{"formula": "CsRbK4I6", "sg": "C2/m", "xc": "hybrid DFT (HSE06)", "⟨d_NN⟩ (I site, 6-fold coordination) [angstrom]": 3.657}